Crystal	Space group	Theory	Remark	E − E(Cm order, 68% unlike pairs) [meV atom⁻¹]
Al2Cu2HgS5	Cc	DFT (r2SCAN)	doubtful: it includes the strain energy of another functional's geometry	30.99